Computed values

## SiO2(101) (α-cristobalite, 4.9 single silanols/nm²), band of the rock of CH3 bonded to C (mixed with the C-C stretch of CH3 bonded to C; the 3rd highest in wavenumber of 4 such; 6 modes per cell) at the reacting site after the step O-H* + Mo(NtBu)2(NMe2)2 → O-Mo(NtBu)2(NMe2)* + HNMe2, simulation cell of 1.6 nm²
DFT (PBEsol) results
remark: not checked against measurements; the product may have lower forms
infrared intensity (per cell, field normal to the surface): 32 km/mol

## H-passivated Si(001)-2×1, band of the rock of BH2 bonded to two Ge (one mode per cell) at the reacting site after the step BH3(g) + H* → BH2* + H2(g) (at a surface Ge atom next to Ge), simulation cell of 2.4 nm²
r2SCAN+rVV10 results
remark: not checked against measurements; this method's intensities are noisy on Si and Ge, and weak ones by twofold or more; the product may have lower forms
infrared intensity (per cell, field normal to the surface): 0.0 km/mol